First-principles data

- amorphous phase of InGaZnO4 (270 K/ps quench), O atom (bonded to 2 In and 2 Zn; 2.91 Å from the defect) at interstitial H (charge +1; as a hydroxyl; nearest metals Zn at 2.5 Å, Ga at 2.6 Å, In at 2.6 Å, Zn at 2.9 Å and In at 3.1 Å): LAK on r²SCAN geometries (remark: such values missed their lab check; a learned potential made the glass) electric quadrupole coupling constant C_Q of the O-17 nucleus 2.89 MHz
- baddeleyite (zirconium(IV) oxide), mercury atom occupying a zirconium lattice site (Hg(Zr)), net spin 1 μB at charge -1 and 0 μB at charge -2: r²SCAN + one-dimensional multiphonon theory with HSE06 coupling (remark: one charge is never the lowest (negative U); the host also self-traps holes; from an extrapolated curve; other routes probably dominate; near or past the s-wave limit, so it only shows fast capture; depends on where the coupling is taken; such values missed their lab check badly, and real capture can be far faster) direct MPE hole capture cross section at room temperature (initial charge -2) 5.8e-14 cm²
- AlEt3 adsorbed on fluorinated α-Al2O3(0001), with 15.3 bridging F per nm², coverage 0.73 per nm², intact: r²SCAN+rVV10 (remark: not checked against measurements; counts from the monomer, though the vapour can be largely dimers) adsorption energy E_ads (negative = exothermic) -0.57 eV
- amorphous In-Ga-Zn oxide (In:Ga:Zn = 1:3:6), Zn atom (bonded to 4 O; to 5 O without the defect; 3.16 Å from the defect) at interstitial H (charge +1; as a hydroxyl; nearest metals Ga at 2.4 Å, Zn at 2.4 Å, Ga at 2.6 Å, In at 2.9 Å and Ga at 3.1 Å): r2SCAN (remark: not checked against measurements; a learned potential made the glass; without the cell's charged background, about 0.2 eV higher per unit of positive charge; with the core hole its sign may differ) initial-state Zn 1s core-level shift (CLS) from the mean Zn binding energy in the defect-free film 0.03 eV, defect-induced initial-state shift in the Zn 1s binding energy of the same atom 0.47 eV
- hydroxylated anatase TiO2(001), with 4.7 terminal OH per nm², Si atom (in C6H19N2Si, which has no bond to the surface; bonded to 2 N and 2 C) of reacted SiMe2(NMe2)2 (turned into C6H19N2Si (with H from the slab, with no bond to the surface)), coverage 0.78 per nm²: HSE06 ΔSCF on r²SCAN+rVV10 geometries (remark: its lab check passed, but had no case like this; the real surface's full reconstruction is left out; other products may be lower) Si 2p3/2 BE (vs. E_vac of the adsorbate-free surface, one-point calibration to experiment) 107.51 eV
- bare Cu(110) surface, tetrakis(dimethylamido)hafnium adsorbed on a full inhibitor layer of butanethiol (bound by BuSH → C4H9S* + ½ H2; 5.6 per nm²), 1.08 nm² cell: optB88-vdW//r²SCAN+rVV10 (remark: not checked against measurements) adsorption energy for molecular (undissociated) adsorption, negative if favourable -0.78 eV
- HfSiO4 (I41/amd), F on O's site next to interstitial H, charge 0, C1 symmetry: RPBE at r²SCAN's lattice H–Si bond length at the defect (96-site supercell, single k-point) 1.466 Å, F–H bond length at the defect (96-site supercell, single k-point) 2.041 Å
- Si–O scission by OH⁻(aq) at the Si(OH)2-O linkage of the ring cluster Si(OH)2O(SiH2O) representing strained SiO2, 3 further explicit waters, etchant at 1 mol/L, associative path: ωB97M-V/SMD//B3LYP-D4 (remark: this method missed its lab check) relative Gibbs energy of the post-reaction complex (25 °C, separated reactants as zero) -115.3 kJ/mol
- gas-phase dissociation ScCl2(SMe) → ScCl2 + SMe: r²SCAN-D4//ωB97X-D3(BJ) (remark: not checked against measurements) dissociation energy at 0 K 3.76 eV
- the gas-phase reaction Si(CH3)3(OCH3) + Si(OOH)(OSiH3)3 → Si(CH3)3(OOSi(OSiH3)3) + CH3OH, second reactant: a molecular model of a hydroperoxide; surface modeled: silica: transition-state theory with Eckart tunneling on PBE0-D3(BJ)//ωB97X-D3(BJ) (remark: not checked against measurements) log10(k∞/cm³ molecule⁻¹ s⁻¹) at 100 °C -30.0, log10(k∞/cm³ molecule⁻¹ s⁻¹) at 200 °C -27.4, log10(k∞/cm³ molecule⁻¹ s⁻¹) at 300 °C -25.7, log10(k∞/cm³ molecule⁻¹ s⁻¹) at 400 °C -24.5
- monoclinic gallium sesquioxide, fluorine in an interstitial position (F(i)), charge -1, no free-carrier scattering, 1e20 defects/cm³, axes b < c < a: PBEsol (partly with r²SCAN force constants) + T-matrix and Boltzmann transport (remark: the same calculation in r2SCAN missed its lab check on dopants that give free carriers; the defect's scattering is probably a little low) κph (∥ a, 300 K) 11.3 W/mK, b-axis lattice thermal conductivity κ_lat at room temperature 18.0 W/mK, lattice thermal conductivity κL along c* at room temperature 14.8 W/mK
- gas-phase electron-impact dissociative ionization FeF2(CO)3 + e⁻ → CO⁺ + FeF2(CO)2 + 2e⁻: ωB97M-V//ωB97X-D3(BJ) (remark: not checked against measurements) 0 K thermochemical threshold energy 14.45 eV
- bare MgO (100) substrate, surface O atom (bonded to H and 5 Mg; donating 2 H bonds to O; 0.1 Å above the adsorbate-free surface's top heavy atom) beside reacted HCOOH (split into CHO2 (on Mg) and H (on O)), coverage 0.71 per nm²: PBEsol ΔSCF on r²SCAN+rVV10 geometries (remark: other products may be lower) O 1s BE (vs. E_vac of the adsorbate-free surface, one-point calibration to experiment) 536.37 eV, ΔBE(O 1s) vs. the substrate peak 2.33 eV
- the second intermediate in the aqueous cleavage of the Si-O bond of Si(OSiH3)F2-OSiH3 (a cluster model of SiO2) by H2SO4, 3 further explicit waters, etchant at 1 mol/L, its parts already together, associative path; at this point: adduct: ωB97M-V/SMD//B3LYP-D4 WBI of the Si–O bond to the leaving group 0.39, intrinsic atomic orbital (IAO) charge on the Si center 1.98 e, IAO charge on the leaving O -0.83 e
- (101) surface of α-cristobalite SiO2 with 4.9 Q³ silanols/nm², band of the antisymmetric deformation of CH3 bonded to Si (2 modes per cell) at the reacting site after the step O-H* + SiMe2(NMe2)2 → O-SiMe(NMe2)2* + CH4, 1.6 nm² cell: r²SCAN+rVV10 (remark: not checked against measurements; the product may have lower forms) IR intensity per cell with the field normal to the surface 2.9 km/mol
- adsorbed HI on clean CoSi2(111) with a Si–Co–Si triple layer as the outermost layer, coverage 0.91 per nm², intact: rev-vdW-DF2 (remark: at best metastable, as a reacted form is lower in r2SCAN+rVV10) d_min(I_ads-Co_surf) 2.63 Å